Simulation summary

With HSE06, we obtain for SrRu2Si2 (#139) a c33 of 74.43 GPa, a c44 of 58.14 GPa, a Poisson's ratio (Hill) of 0.151, a longitudinal wave velocity of the polycrystalline aggregate of 5.236 km/s, a transverse acoustic velocity vT in polycrystalline form of 3.357 km/s and a θD from the mean sound velocity of 416.8 K.
With PBEsol+D3(BJ), we obtain for Au2ZnSiS4 (#82) a heat of formation of -0.41 eV atom⁻¹.
Calculations on CdHf3N4 (#221) with PBEsol yield a Poisson's ratio (Hill) of 0.253, a longitudinal wave velocity of the polycrystalline aggregate of 6.040 km/s, a transverse acoustic velocity vT in polycrystalline form of 3.472 km/s and a θD from the mean sound velocity of 504.8 K.
Calculations on GaVO4 (#12) with PBEsol yield a cell volume per atom of 11.3 A^3/atom.
With r2SCAN, we obtain for La2Rh (#58) a room-temperature resistivity of 102.5 μΩ·cm.
With r2SCAN, we obtain for NiAs-type MgTe (P63/mmc) (remark: without LO-TO splitting) a top zone-centre optical mode of 308 cm-1.
With GW (G0W0@r²SCAN), we obtain for Cs2TlVSe4 (#121) (at 2 GPa) a theoretical bandgap of 2.80 eV.
With RPA@r²SCAN, we obtain for MgTiN2 (#166) a heat of formation of -1.44 eV atom⁻¹.